Computed values

1. nickel cluster (n = 6) on a bare monoclinic-phase HfO2(-111) substrate, non-reacted adsorption configuration: GGA-PBEsol (remark: the same calculation in r2SCAN+rVV10 missed its lab check; the flat form isn't level) energy of the heaped or upright form less the flat-lying form -0.81 eV